DFT results

scalar-relativistic CCSD(T) run on O + Tc system (two neutral atoms in free space), lowest electronic state found, head-on collision, by centre-of-mass energy (remark: not checked against measurements) finished: r_min(E = 1000 eV) = 0.4398 Å
scalar-relativistic LDA run on O + F system (two neutral atoms in free space), lowest electronic state found, head-on collision, by centre-of-mass energy (remark: not checked against measurements) finished: r_min(E = 3000 eV) = 0.1464 Å
scalar-relativistic PBE0 run on Ca + Co system (two neutral atoms in free space), lowest electronic state found, head-on collision, by centre-of-mass energy (remark: not checked against measurements) finished: r_min(E = 1000 eV) = 0.503 Å, r_min(E = 3000 eV) = 0.336 Å
scalar-relativistic PBE0 run on Li + K system (two neutral atoms in free space), lowest electronic state found, head-on collision, by centre-of-mass energy (remark: not checked against measurements) finished: r_min(E = 1000 eV) = 0.2437 Å, r_min(E = 3000 eV) = 0.1282 Å